Computed values

Compound & Case & Functional & Remark & Result \\
\hline
the reaction Hf(MeCp)(NH)* → Hf(NH)* + (MeCp)* on Hf/N-terminated HfN(100) & - & optB88-vdW//rev-vdW-DF2 & the same calculation in rev-vdW-DF2 missed its lab check; close to its periodic image, so may depend on the cell's size & transition-state energy relative to the adsorbed reactant 1.77 eV \\
cubic Sc$_2$O$_3$ & Ar at an interstitial site & DFT-HSE06 & - & nearest-neighbour Ar–O distance, charge state 0 2.42 Å; nearest-neighbour Ar–O distance, charge state -1 2.38 Å; nearest-neighbour Ar–O distance, charge state -2 2.36 Å \\